Calculated properties

crystal & space group & method & remark & energy of mixing from AgZnGaTe3 and AgZnAlTe3 in the Cm structure [meV/atom] \\
\hline
Ag4Zn4AlGa3Te12 & P1, No. 1 & r2SCAN+D4+SOC & doubtful: it includes the strain energy of another functional's geometry & 0.177 \\